First-principles data

| Formula | Functional | Shortest bond from adsorbate C to surface Mo [Å] | C-C bond length within the adsorbate [Å] | C-H bond length within the adsorbate [Å] |
|---|---|---|---|---|
| CHC adsorbed on Mo(110) | rev-vdW-DF2 | 2.02 | 1.40 | 1.10 |